First-principles data

* BiRh2Li (No. 225): derived from the RPA on formation and cohesion (on PBEsol's orbitals) RPA formation energy per Li atom -1.23 eV